- TaPtAl (Imma, orthorhombic), neutral aluminum vacancy, aluminum chemical potential at its upper limit: r2SCAN meta-GGA formation energy 2.79 eV
- BiSbSe$_{3}$ (R3m, rhombohedral), neutral antimony vacancy, antimony chemical potential at its upper limit: r2SCAN+rVV10 formation energy 1.43 eV